Computed values

## (010)-oriented Au₂Al surface [Cmc2₁], 4.4 Å thick film
GGA-PBEsol results
electron work function: 4.73 eV

## Ni₂AuGa [P4/mmm]
r2SCAN+SOC results
remark: doubtful: the average over energy may be far from the value at the Fermi level itself, and can even change the other way
mean density of states in a window of roughly ±0.4 eV centred on EF: 0.635 states/eV per atom

## MoNi5 [F-43m], Re substituting for Mo, 1 in 4
vdW-DF3-opt1 results
substitution energy: 0.82 eV

## Mn6Ga5Al [Cmmm]
PET-OMat-S (machine-learned potential) results
remark: without LO-TO splitting
maximum zone-center phonon frequency (no LO-TO splitting): 306 cm^-1

## ScPtNiGa [P63mc], (10-10) surface, 14.4 Å film
GGA-PBEsol results
surface energy: 2.08 J m-2

## InGa3Al2N6 [P2], neutral N vacancy (next to 1 Al, 2 Ga and 1 In), 24-atom cell
GGA-PBEsol results
remark: doubtful: it relaxed to a cell whose proportions differ from the given one's by over 8%
total magnetization of the cell: 0.777 μB
largest on-site spin moment: 0.108 μB

## MgNi₂P₂ [I4/mmm], Al on the Ni site, 1/10 substitution
PBEsol+DMFT results
largest local d moment surviving at long times in the paramagnet: 0.049 μB
largest instantaneous d-shell moment m_inst: 0.948 μB

## Pt₃Ni₅ [C2/m], Au on the Ni site (next to 9 Ni and 3 Pt), 1/15 substitution
r²SCAN results
lattice parameter a: 11.32 Å
unit-cell edge length b: 2.674 Å
cell length c: 8.777 Å
mean distance between the dopant and its 12 nearest neighbours: 2.662 Å
volume change per atom: 2.443 %

## Ta₄WC₂N₃ [P3m1]
BEEF-vdW results
mean density of states in a window of roughly ±0.4 eV centred on EF: 0.294 states/eV per atom

## Fe₂Sn₃Pb [Fmm2]
SevenNet-l3i5 (machine-learned potential) results
enthalpy of formation: 0.12 eV atom⁻¹

## Mn₃FeNi₁₂ [Cmmm], neutral Ni vacancy (site 3 of 5), relative to the pure elements, supercell of 32 atoms
r²SCAN results
defect formation enthalpy ΔHf: 2.07 eV

## RbKMoCl₄Br₂ [C2]
LDA results
computed energy gap: 0.00 eV

## CuBSSe [Cc]
HSE results
computed maximum gap around the Fermi energy: 2.400 eV
computed occupied-unoccupied gap: 2.400 eV

## PtNi₂Ge₄ [R3̄m]
PET-OMat-S (machine-learned potential) results
Voigt–Reuss–Hill shear modulus: 49.27 GPa
Young's modulus (Voigt–Reuss–Hill average): 130.6 GPa
elastic constant C11: 176.3 GPa
elastic constant C12: 114.5 GPa
elastic constant C13: 70.71 GPa
elastic constant C33: 255.9 GPa

## (010)-oriented PtGeTe surface [Pca2₁], 12.6 Å thick film
HSE results
IP: 5.22 eV

## Li₃LaAs₂, (101̄0)-oriented slab, approx. thickness 11 Å, Na instead of the outermost Li
HSE results
computed energy gap: 0.56 eV

## rock salt InN [Fm3̄m], F on the N site, 12.5% F-doped
r²SCAN results
lattice parameter a: 4.753 Å
mean distance between the dopant and its 6 nearest neighbours: 2.458 Å
volume change per atom: 5.960 %

## Ta₂MoMn [P4/mmm], Nb on the Ta site, 1/16 substitution
N12 results
remark: doubtful: it includes the strain energy of another functional's geometry
substitution energy: 0.18 eV

## (010)-oriented InGa₂Al₂Sb₅ surface [Cm], 6.6 Å thick film
GGA-PBEsol results
computed energy gap: 0.00 eV

## RbK₃Sn₂I₁₂ [P1]
HSE06@PBE results
computed energy gap: 1.56 eV

## monoclinic wolframite-type CuWO4 [P2/c], Zn substituting for W, 1 in 4
r²SCAN results
remark: not the ground state
total magnetization of the cell: 2.002 μB
largest on-site spin moment: 0.982 μB

## BaAgSb, (100)-oriented slab, thickness ≈ 7 Å, indices referred to the ordered cell, Cu substituted for the outermost Ag
HSE results
computed energy gap: 0.00 eV

## Zr₄Zn₂ON [Amm2]
optPBE-vdW results
mean density of states in a window of roughly ±0.4 eV centred on EF: 0.531 states/eV per atom
mixing energy relative to Zr₂ZnO and Zr₂ZnN in the Cmcm structure: 0.950 meV atom⁻¹

## CaPb₄S₅ [I4/m], neutral Ca-on-Pb antisite defect, 40-atom simulation cell
vdW-DF3-opt1 results
computed maximum gap around the Fermi energy: 1.206 eV
computed occupied-unoccupied gap: 1.206 eV

## Sr₃Ta₄O₁₂ [Im3̄], neutral N in an interstitial position, 38-atom simulation cell
HSE results
mean density of states in a window of roughly ±0.4 eV centred on EF: 0.075 states/eV per atom

## NaMn₃O₆ [C2/m]
HISS results
largest on-site spin moment: 2.830 μB

## VP₂O₇ [P2₁], Cr on the vanadium site, 1/4 substitution
r2SCAN+rVV10 results
total magnetization of the cell: 5 μB
largest on-site spin moment: 2.468 μB

## LaScNi2Ga2 [P-3m1], (10-10) surface, 11.0 Å film
r²SCAN results
mean density of states in a window of roughly ±0.2 eV centred on EF: 0.811 states/eV per atom

## Pd [Fm-3m], Re substituting for Pd, 1 in 27
MS-PBEl results
remark: doubtful: it includes the strain energy of another functional's geometry
substitution energy: -0.12 eV

## HfTe₃ [P2₁/m], Nb on the Hf site, 1/8 substitution
optB88-vdW results
mean density of states in a window of roughly ±0.4 eV centred on EF: 0.314 states/eV per atom

## YAgSSe [R-3m], (10-11) surface, 11.2 Å film
HISS results
computed energy gap: 2.57 eV

## Ta6MoC7 [C2/m], neutral C vacancy (site 3 of 4), 42-atom cell, from the pure elements
rev-vdW-DF2 results
remark: doubtful: it includes the strain energy of another functional's geometry
defect formation enthalpy ΔHf: 0.66 eV